First-principles data

ordered Sn0.25Si0.75 (Cmcm) by PW91 => N(E) within ~0.4 eV of E_F 0.174 states/eV per atom
cubic ReO3 by rev-vdW-DF2 (remark: doubtful) => N(E) within ~0.4 eV of E_F 0.276 states/eV per atom
Ti3Ta2Si3 (Ama2), point defect As_Si (site 3 of 3), 1 out of 12 by DFT-r2SCAN => N(E) within ~0.4 eV of E_F 0.714 states/eV per atom
δ-MoN (P6_3mc), point defect C_N (site 2 of 2), 1 out of 16 by DFT-PBE => N(E) within ~0.4 eV of E_F 0.434 states/eV per atom